{"formula": "C-doped Σ11 (113)[1-10] symmetric tilt grain boundary in fcc Ir", "case": "one segregated atom for every 0.86 nm² of boundary", "xc": "GGA-PBEsol", "remark": "the same calculation in r2SCAN missed its lab check", "segregation energy from an interstitial site in bulk Ir (negative if bound) (most stable site) [eV]": -0.56}